DFT results

Formula	Space group	Case	Method	Remark	Result
cubic Y2O3	Ia-3, cubic	V_Y center, charge -2, spin 1/2, on the Y site with 6 O at a mean 2.28 Å, about C1 symmetry, nucleus: O with 4 Y at 2.27 to 2.37 Å, 2.76 Å from the atom with the most spin	r²SCAN on HSE06 geometries	this charge is never the stable one; in a test radical the isotropic part was over 25% off the all-electron value	¹⁷O A_iso -9.60 MHz; b(¹⁷O) in A∥ = a + 2b -10.6 MHz
ferroelectric o-phase (Pca21) Hf0.5Zr0.5O2 (001) layer between two grounded N-terminated VN (111) contacts	-	film thickness 8 cation planes, ordered cation arrangement, misfit strain taken up by rock-salt VN, sharp interfaces, no domain walls, P measured from cubic fluorite	RPBE on r²SCAN+rVV10 geometries	the same calculation in HSE06 missed its lab check; an electrode reconstructed; sensitive to spin	electron SBH at the interface on the tail side of the polarization vector 1.76 eV; E_C − E_F at the interface that the polarisation points towards 2.72 eV; hole injection barrier at the electrode from which the polarization points away 2.46 eV; hole Schottky barrier height with polarization pointing toward the interface 1.50 eV
tBuOH adsorbed on Ru(0001), with a quarter layer of O in hcp hollows (2×2)	-	associative (non-dissociative) adsorption at 0.99 nm⁻²	rev-vdW-DF2	-	length of the shortest adsorbate-to-surface O-Ru bond 2.25 Å
gas-phase dissociation MoCpCl(CO) → MoCp(CO) + Cl	-	-	B2GP-PLYP-D3(BJ)//ωB97X-D3(BJ)	not checked against measurements; a ground state's spin is unsure; spin-contaminated	ΔE_diss(0 K) 4.42 eV
gas-phase dissociation ZnH(OSiMe3) → Zn(OSiMe3) + H	-	-	ωB97M-V//ωB97X-D3(BJ)	not checked against measurements	ΔE_diss(0 K) 3.53 eV
clean GaN(10-10) surface with one substitutional aluminum atom at the nearest like top-layer site not directly bonded to the reacting site	-	reaction NH3(g) → NH2* + H* (dissociative adsorption; NH2 goes to the Ga atom and H to the N atom) at two bonded surface atoms (bare Ga and bare N), 1.32 nm² simulation cell	ωB97M-V//r²SCAN+rVV10	r2SCAN+rVV10 missed its lab check on barriers; a higher saddle may lie on the way	TS energy vs. separated reactants -0.68 eV; backward reaction barrier 1.50 eV
gaseous Nb(SiCl2F)F4	-	-	ωB97X-D3(BJ)	-	molecular dipole moment 1.19 D
electrode reaction [Co(C2H6O7P2)(H2O)4]⁺ + e⁻ = [Co(C2H6O7P2)(H2O)4] in aqueous solution	-	ligand, in any protonation state: 1-hydroxyethane-1,1-diphosphonate	r²SCAN-D4/SMD//B3LYP-D4 with no outer waters and a literature proton hydration energy	the same calculation in ωB97M-V/SMD missed its lab check; the method's mean absolute error on like measurements is 0.26 V	standard electrode potential relative to the standard hydrogen electrode (SHE) 1.23 V
amorphous In-Ga-Zn-O (In:Ga:Zn = 4:2:3)	-	In atom (bonded to 6 O; 3.67 Å from the defect) at an O vacancy (charge 0; the missing O was bonded to 3 In and 1 Zn; nearest metals In at 1.7 Å, In at 2.1 Å, Zn at 2.4 Å, In at 2.7 Å and Zn at 3.1 Å)	r²SCAN	such values missed their lab check, which had only other elements; a learned potential made the glass; it may ionize in a larger cell	nuclear quadrupole interaction constant C_Q(¹¹⁵In) 211 MHz; asymmetry η_Q of the quadrupole coupling tensor 0.64
Ga0.75Sc0.25N (zinc blende, compensating vacancies: 4.17% of cation sites, 4.17% of N sites)	-	no applied stress, one SQS realization with cell contents Ga34Sc12N46	r²SCAN+rVV10	-	effective CN of Sc 3.9; average bond length l_av of Sc 2.068 Å; effective CN of Ga 3.8; average bond length l_av of Ga 1.946 Å; effective CN of N 3.8; average bond length l_av of N 1.970 Å
Ru(cyclo[CCHCHCHCH]) adsorbed on Ru/Si-terminated CsCl-type RuSi(110)	-	-	RPBE//rev-vdW-DF2	the same calculation in rev-vdW-DF2 missed its lab check	formation energy relative to Ru(s), CH4(g) and H2(g) 7.58 eV
amorphous In-Ga-Zn-O (In:Ga:Zn = 5:1:3)	-	O atom (of those within 4 Å) whose 1s level changes most at an O vacancy holding one H (charge +1)	r²SCAN	such values missed their lab check; a learned potential made the glass; some sites aren't minima in HSE06; some sites include a lasting rearrangement of the glass	mean abs(C_Q) of ¹⁷O over 12 sites 3.12 MHz; ¹⁷O C_Q magnitude (min of 12 sites) 1.27 MHz; maximum absolute nuclear quadrupole coupling constant C_Q of oxygen-17 among 12 sites 5.13 MHz; 1σ spread in the magnitude of C_Q(¹⁷O) across 12 sites 1.27 MHz; size of the quadrupole coupling C_Q of ¹⁷O (mean over the 3 sites where it's bonded to 2 In, 1 Ga and 1 Zn) 2.51 MHz; mean absolute nuclear quadrupole coupling constant C_Q of oxygen-17 across the 3 sites bonded to 3 indium and 1 zinc neighbours 1.93 MHz
polycrystalline bcc Mo interconnect line with no liner	-	trench depth = 2 × width, 295 K, diffuse wall scattering, grains as long as the line is wide	r²SCAN + a Boltzmann-Landauer line model	not checked against measurements; some of the line model's inputs missed their lab checks; the grain boundaries' resistance may not be converged	size-dependent resistivity at a trench width of 8 nm 22.7 μΩ-cm; size-dependent resistivity at a trench width of 10 nm 19.2 μΩ-cm; size-dependent resistivity at a trench width of 15 nm 14.5 μΩ-cm; size-dependent resistivity at a trench width of 20 nm 12.2 μΩ-cm; size-dependent resistivity at a trench width of 50 nm 8.01 μΩ-cm
aqueous Si(OSiH3)(OH)F-OSiH3 + HF2⁻ reaction (Si–O cleavage, SiO2 cluster model)	-	3 extra explicit H2O, [etchant] = 1 M, associative pathway	ωB97M-V/C-PCM//B3LYP-D4	this method missed its lab check	Gibbs free energy of activation ΔG‡ at 25 °C for the greatest climb from the reactants or any previously reached minimum 44.2 kJ/mol; base-10 logarithm of the per-bond Eyring rate in s⁻¹ at 25 °C and an etchant concentration of 1 mol L⁻¹ 5.0
formation of Zn(CH3CH)(C2H5) and H2 from Zn(C2H5)2 and a free H atom via gas-phase abstraction	-	-	transition-state theory with Eckart tunneling on PBE0-D3(BJ)//ωB97X-D3(BJ)	-	log10(k_∞/cm³ molecule⁻¹ s⁻¹) at 100 °C -11.7; log10(k_∞/cm³ molecule⁻¹ s⁻¹) at 200 °C -11.5; log10(k_∞/cm³ molecule⁻¹ s⁻¹) at 300 °C -11.3; log10(k_∞/cm³ molecule⁻¹ s⁻¹) at 400 °C -11.1
CrB-type VB	Cmcm	axes c < a < b	RPBE + Boltzmann transport with electron-phonon scattering	the same calculation in r2SCAN missed its lab check on Hall coefficients for a constant mean free path	ordinary Hall coefficient R_0 at 295 K in a weak field parallel to a (negative for electron-like carriers) -6.83 ×10⁻¹⁰ m³/C; weak-field ordinary Hall coefficient at 295 K with the magnetic field along the b axis -2.06 ×10⁻¹⁰ m³/C; R_H (ordinary, B → 0, B ∥ c, T = 295 K, negative if electron-like) -8.60 ×10⁻¹⁰ m³/C; orientationally averaged weak-field ordinary Hall coefficient at 295 K -5.83 ×10⁻¹⁰ m³/C; phonon-limited Hall mobility at 295 K from direction-averaged transport coefficients 57 cm2/V·s